single iridium atom on the (110) face of copper | RPBE (remark: the same calculation in r2SCAN+rVV10 missed its lab check on metal adatoms; the adatom is metastable, as it's lower once it enters or rearranges the surface) | adsorption energy from the free atom (negative if bound) -4.793 eV